We ran PBEsol on the (001) face of orthorhombic LaCoGe₂ (lanthanum cobalt germanide) (Cmcm) (8.4 Å film) and found that its density of states within about 0.2 eV of the Fermi level is 0.860 states/eV per atom. When trigonal HfSnTe₄ (hafnium tin telluride) (P3m1) is calculated with HSE06+D3(BJ), the density of states within about 0.4 eV of the Fermi level is 0.177 states/eV per atom. When the (112̄0) face of hexagonal MgHf₄InN₂ (magnesium hafnium indium nitride) (P6̄m2) (6.4 Å film) is calculated with PBEsol, the surface energy is 1.93 J/m². When a neutral vacancy on the Ag sublattice (VAg) in monoclinic Ca-Ag-Cu compound CaAg₂Cu₉ (C2/m) (36-atom cell) is calculated with HSEsol, the density of states within about 0.4 eV of the Fermi level is 0.265 states/eV per atom.